First-principles data

crystal & system & functional & remark & result \\
\hline
aminated monoclinic HfO2(001), with 3.8 bridging NH2 and 3.8 bridging OH per nm² & MoO2Cl2 adsorbed on a full inhibitor layer of aniline (bound by aniline + NH2* → C6H6N* + NH3; 3.8 per nm²), 1.06 nm² cell, gas at 10 Pa & transition-state theory on HSE06-D3(BJ)//r2SCAN+rVV10 & not checked against measurements; the slab has a lower form; with estimated vibrations & log10 of the equilibrium fractional coverage of the molecular (non-dissociated) precursor state at 400 °C, ignoring its reactions -8.0 \\
bare (100) face of TiN & reaction SiMe2(nOct)(NMe2) → SiMe2(nOct)* + NMe2* (SiMe2(nOct)(NMe2) = (dimethylamino)dimethyl(octyl)silane), A = 1.78 nm², P = 10 Pa & transition-state theory on rev-vdW-DF2//r2SCAN+rVV10 & this method missed its lab check on sticking probabilities; crowded by its periodic images; with estimated vibrations & log k (base 10, k in s⁻¹) for the surface reaction from the adsorbed state at 250 °C -1.3 \\